DFT results

[r2SCAN with HSE06 band edges] black ZnP2, Si replacing P, site 4e at 0.08 0.74 0.89: number of unpaired electrons (q = 0) = 1, number of unpaired electrons (q = -1) = 0.00
[DFT (r2SCAN)] Y2Ni12P7 [P-6], (11-20) surface, ending in Y (out of Y2P) over NiP and P and, on the other side, ending in Ni over YP (out of Y2P), Ni, NiP and Ni2P: averaged surface energy E_surf = 1.61 J/m2, half the trace of the mean surface stress tensor (tensile positive) = 0.9 N/m